When a (100)-oriented tetragonal BeCdSn2P4 surface [I-4, No. 82] (14.2 Å film) is calculated with GGA-PBE, the electron affinity (EA) is 4.59 eV. We ran HSE on trigonal SnSi2Ge3 [P3m1, No. 156] (remark: doubtful: the step to a band edge, which was taken from another method's bands, may not hold here) and found that its theoretical occupied-unoccupied gap is 0.000 eV. When a (001) film of TiNiSi2 (about 10 Å thick (on the ordered crystal's own axes), with Zr for the outermost Ti) is calculated with GGA-PBEsol, the mean nearest-neighbour distance is 2.349 Å, the z_max − z_min of the atomic positions is 8.190 Å and the nearest-neighbour distance from a substitution site to the rest of the slab is 2.592 Å. When orthorhombic Li2Pd3Pt9Cd2 [Fmm2, No. 42] is calculated with GGA-PBE (remark: doubtful: it includes the strain energy of another functional's geometry), the alloy formation enthalpy from the P4/mmm parent compounds LiPt6Cd and LiPd6Cd is -1.056 meV atom⁻¹.